Computed values

## MoP₂ in No. 12, +1.5% biaxial strain in the (001) plane
r2SCAN meta-GGA results
volume: 15 Å³/atom

## CaSb₂ZrO₆ in No. 146
MACE-MPA-0 (machine-learned potential) results
volume: 17 Å³/atom